At the GGA-PBEsol level, Na2ZnBr4 (Pnma) (+1.6% biaxial strain in the (001) plane) shows a maximum first-shell bond length around sodium of 3.020 angstrom and an out-of-plane strain normal to (001) of -1.182 %.